DFT results

We ran HSE on Ta on Ga's site in zinc-blende GaAs (F-43m) (charge +1, 1 unpaired electron) (remark: from a small supercell, whose images affect the defect strongly; rough, as its distortion may be an artifact of one k-point; the force constants are rough) and found that its on-site force constant of Ta along the softest direction is 15.3 eV/Å², its on-site force constant of Ta along the intermediate principal axis is 15.5 eV/Å² and its Ta self-force constant along the stiffest principal axis is 17.4 eV/Å².